DFT (r2SCAN) run on Pd4SrGe12 (#204) finished: unscreened plasma energy of free electrons = 3.43 eV, lowest plasmon = 16.50 eV, plasmonic quality −ε1/ε2 at 633 nm = 0.06, sunlight absorbed by an opaque piece = 34 %, daylight through a 10 nm film = 18 %, mean interband ε2 from 800 to 2500 nm = 60
DFT (r2SCAN) run on Sc2Rh2Au (P4/mbm) finished: elastic constant (C11) = 177 GPa, elastic constant (C12) = 149 GPa, elastic constant (C13) = 119 GPa, elastic constant (C33) = 134 GPa, elastic constant (C44) = 43.8 GPa, elastic constant (C66) = 39.2 GPa
DFT (r2SCAN) run on Ag2SF (#74) finished: formation energy = -0.65 eV/atom
DFT (r2SCAN) run on Sn7Hf10 (#162), Sn-119 Moessbauer spectrometry finished: mean isomer shift against CaSnO3 or SnO2 = 1.65 mm/s
DFT (r2SCAN) run on Zn2Pt2MgLa (#164) finished: mean Bader charge (La) = 1.65 e, mean Bader charge (Mg) = 1.60 e, mean Bader charge (Pt) = -1.70 e, mean Bader charge (Zn) = 0.08 e
r²SCAN+rVV10 run on PaKS3 (#148) finished: computed least direct gap with spin-orbit coupling = 1.94 eV
DFT (r2SCAN) run on Au2PtCa2 (#12) finished: reflectance (450 nm) = 47 %, reflectance (550 nm) = 46 %, reflectance (633 nm) = 46 %, reflectance (650 nm) = 46 %
DFT (r2SCAN) run on Ag2Pd5Hf (#139) finished: nearest neighbours (Hf–Pd) = 2.77 Å, nearest neighbours (Pd–Pd) = 2.77 Å, nearest neighbours (Pd–Ag) = 2.82 Å